First-principles data

The reaction O-H* + Si(OEt)4 → O-Si(OEt)3* + EtOH (first ligand exchange) on amorphous SiO2 with 4.1 OH per nm² (1.45 nm² cell) was studied in r2SCAN+rVV10 (remark: one patch of a glass that a learned potential made), where its new Si-O bond length in the product equals 1.61 Å.